First-principles data

Task: estimate the rev-vdW-DF2 result for VHfS2Se2 [P-3m1, No. 164].
Answer: E_form -1.2 eV/atom

Q: What does HISS give for Fe3Al [Fm-3m] (-1.2% uniaxial strain along [111]) (remark: doubtful: the cells may be in different spin or electronic states, so their differences needn't come from the stated change)?
A: The atomic volume is 13 Å^3/atom.

Task: estimate the PBEsol result for Sn7S2Se2Te3 [C2/m, No. 12] (-3% uniaxial strain along [100]).
Answer: lattice parameter along the a axis 18.19 Å, unit-cell parameter b 4.289 Å, cell parameter along the c axis 10.47 Å, crystal density 6.314 g/cm3, average distance from each atom to its closest neighbor 2.928 Å and shortest Sn–neighbor distance in the first coordination shell 2.871 Å

Task: estimate the r²SCAN result for ZnS [P63/mmc, No. 194].
Answer: strong optical absorption onset E_onset at 10 μm⁻¹ 3.526 eV, optical reflectivity at a wavelength of 589 nm 16.56 %, real refractive index (589 nm) 2.373, imaginary part of the refractive index at 589 nm 0.000, real refractive index (193 nm) 2.214 and imaginary part of the refractive index at 193 nm 1.539
When ZnS (zincblende, F-43m) is measured, the refractive index is 2.36 (single crystal, n0).

Task: estimate the LAK result for ZrAu5Ag2 [I4/mmm].
Answer: calculated energy gap 0.0 eV

Task: estimate the LDA result for NaCaP [F-43m, No. 216].
Answer: E_form -0.9 eV/atom

Task: estimate the PBEsol result for Cd4HgSe2Te3 [R3m, No. 160] (at 4 GPa).
Answer: atomic volume 30 Å^3/atom

Task: estimate the r2SCAN+D3(BJ) result for C18H8B2N4O4 [P-1, No. 2] (at 2 GPa).
Answer: lowest zone-centre optic mode frequency (negative when imaginary) 38.42 cm⁻¹

Task: estimate the r²SCAN result for Zr2PdSi2 [Immm, No. 71].
Answer: calculated energy gap 0.0 eV

Task: estimate the r²SCAN result for Pb4SSe2Te [P2/m].
Answer: atomic volume 30 Å^3/atom

Q: What does HSE03 give for V4CuTe8 [F-43m, No. 216]?
A: The max. atomic spin moment ms is 1.957 μB.

Q: What does mBJ give for CuCd2GaTe4 [Pmn21, No. 31]?
A: The calculated energy gap is 1.2 eV.

Task: estimate the OFR2 result for Zr3B2 [P4/mbm, No. 127].
Answer: atomic volume 15 Å^3/atom

Task: estimate the LAK result for Cs3VO4 [Imm2, No. 44] (on the lattice of Cs3TaO4).
Answer: effective mass of electrons 0.64 m₀

Q: What does vdW-DF-C09 give for BaAuAg [C2/m]?
A: The average DOS within approximately ±0.2 eV of the Fermi level is 0.393 states/eV per atom.

Task: estimate the PBEsol+DMFT result for Hf2VS6 [R-3, No. 148] (-1.5% biaxial strain in the (0001) plane).
Answer: calculated energy gap 0.0 eV